| Formula | Space group | Functional | Optical birefringence from the HSE06 hybrid functional | HSE06 refractive index |
|---|---|---|---|---|
| orthorhombic gadolinium aluminate | - | HSE06, on the structure from r2SCAN, of the electrons alone, at long wavelengths | 0.029 | 1.982 |
| monoclinic ZrSi<sub>2</sub>O<sub>6</sub> | C2/c, no. 15 | HSE06, on the structure from r2SCAN, of the electrons alone, at long wavelengths | 0.052 | 1.696 |
| orthorhombic perovskite yttrium scandate | - | HSE06, on the structure from r2SCAN, of the electrons alone, at long wavelengths | 0.046 | 2.018 |
| In2Ga4O9 | C2/m | HSE06, on the structure from r2SCAN, of the electrons alone, at long wavelengths | 0.059 | 1.910 |
| SiTe | Pnma | HSE06, on the structure from r2SCAN+D4, of the electrons alone, at long wavelengths | 0.684 | 4.168 |
| orthorhombic TiPb<sub>15</sub>O<sub>17</sub> | Pmm2, no. 25 | HSE06, on the structure from r2SCAN+rVV10, of the electrons alone, at long wavelengths | 0.112 | 2.408 |
| orthorhombic Ti<sub>2</sub>CaO<sub>5</sub> | Cmcm, no. 63 | HSE06, on the structure from r2SCAN, of the electrons alone, at long wavelengths | 0.057 | 2.152 |
| orthorhombic Ti<sub>3</sub>GeO<sub>8</sub> | C222, no. 21 | HSE06, on the structure from r2SCAN+rVV10, of the electrons alone, at long wavelengths | 0.015 | 2.203 |